First-principles data

Formula & Case & Theory & Remark & Zero-field splitting D (spin-spin part only) [MHz] & Size of the zero-field splitting E (spin-spin part only) [MHz] \\
\hline
cubic diamond (C) & Ge at a substitutional site neighboring a lattice vacancy, defect charge 0, electronic spin 1, close to trigonal D$_{3d}$ symmetry & PBEsol on HSE06 geometries & such values missed their lab check; not corrected for spin contamination & 813 & 0.00 \\